DFT results

ordered Hf0.5Zr0.5O2 (space group Pc), O vacancy defect adjacent to Hf-site Ga (Vac(O)–Ga(Hf)), polar orthorhombic phase, Hf and Zr in alternate (001) planes, charge -2, spin 1/2, on the O site with 2 Hf and 1 Zr at a mean 2.11 Å, about C1 symmetry, nucleus: Zr with 7 O at 2.05 to 2.30 Å, with the most spin / HSE (remark: hardly checked against measurements for such a metal; much of the isotropic part may be the PAW potential's error; the isotropic part is numerically unsure by about 3 MHz; the orbital term is left out, and may be large; the isotropic part lacks core polarization) / principal ⁹¹Zr hyperfine value (smallest in size) 7.15 MHz / principal ⁹¹Zr hyperfine value (middle in size) 43.7 MHz / principal ⁹¹Zr hyperfine value (largest in size) 46.2 MHz